Simulation summary

## Zn substituted for one Mo atom 4.6 Å beneath the Mo/Si-terminated tetragonal MoSi₂(110) surface
BEEF-vdW on rescaled rev-vdW-DF2 geometries results
remark: the same calculation in rev-vdW-DF2 missed its lab check on pure metals
E_f(Zn_Mo) with respect to solid Zn and Mo: 3.80 eV

## Br in place of one Si atom 2.8 Å below the Si/Ti-terminated C54-TiSi2(131) surface, axes a < b < c
r²SCAN+rVV10 on rescaled rev-vdW-DF2 geometries results
remark: the same calculation in rev-vdW-DF2 missed its lab check on pure metals
energy to replace one silicon atom with bromine, referred to gaseous HBr less half a molecule of H₂ and to solid silicon: 1.98 eV
energy of segregation from the corresponding site 4.6 Å deep to this site (negative if favorable): 0.10 eV